First-principles data

MEAM (force field) predicts that NiMnCoFe (#47) has a V/N of 11.5 Å³/atom. PBEsol+D3(BJ) gives ordered Hg0.25Zn0.75Te (#156) a computed direct band gap of 0.567 eV. PBEsol gives MgSr3O4 (#123) (constrained to the Ca3MgO4 lattice) a c33 of 444.7 GPa, a c44 of 43.40 GPa, a Voigt-Reuss-Hill Poisson ratio ν_VRH of 0.333, a longitudinal sound velocity v_l (polycrystalline) of 7.460 km/s, an aggregate shear-wave velocity V_S of 3.732 km/s and a Debye characteristic temperature from elastic data of 534.7 K. EAM (force field) predicts that Ni3PtFe4 (#123) (shear strain of +6.75% between the [001] and [110] directions) has a total energy per atom referenced to zero strain of 15.78 meV/atom and a τ_shear of 6.487 GPa.